Computed values

V₄SiC₂ (No. 63) (compare: mixture) was studied in RPBE, where its RPBE equilibrium volume equals 11.19 Å³ per atom and its energy of formation E_f at the RPBE level equals -0.512 eV/atom. Sr₃Ca₂Bi₃ (No. 193) (compare: mixture) was studied in RPBE, where its RPBE equilibrium volume equals 37.92 Å³ per atom, its energy of formation E_f at the RPBE level equals -0.839 eV/atom and its largest magnetic moment on any atom in GGA-RPBE equals 0.06 μB.